First-principles data

At the HSE level, the (110) facet of tetragonal C5Ta4W in I4/mmm, tetragonal (8.8 Å thick) shows a calculated band gap of 0.00 eV.
According to r2SCAN-L, platinum replacing copper in tetragonal CuGeZr in P4/nmm, tetragonal (1/8 substitution) (remark: doubtful: it includes the strain energy of another functional's geometry) has a substitution energy of -0.78 eV.
According to HSE06+D3(BJ), bismuth replacing sulfur in monoclinic Ga4SSe3 in C2/m, monoclinic (1/4 substitution) has a calculated gap between filled and empty levels of 0.000 eV.
According to EV93, tetragonal Fe5Ni2PdPt2 in P4/mmm, tetragonal has a density of states within about 0.2 eV of the Fermi level of 0.648 states/eV per atom, a spin polarisation near the Fermi level of -53.34 % and a largest spin moment on one atom of 2.888 μB.
At the r²SCAN level, orthorhombic GeMgPb2SSe3 in Pmm2, orthorhombic shows a volume of 25.1 Å³ per atom.
According to PBEsol+D3(BJ), the (110) facet of monoclinic InMg3Zn in C2/m, monoclinic (8.1 Å thick) (remark: doubtful: it includes the strain energy of another functional's geometry) has a surface energy of 1.12 J/m².
At the HSE level, neutral antisite antimony on the gallium sublattice (site 2 of 4) in monoclinic AlGa4InSb6 in Pm, monoclinic (24 atoms per supercell, pure elements as reference) (remark: doubtful: it includes the strain energy of another functional's geometry) shows a formation energy of 2.09 eV.
According to r2SCAN+rVV10, rhombohedral F3H5Lu8O8 in R3m, rhombohedral has an electron effective mass of 2.38 electron masses.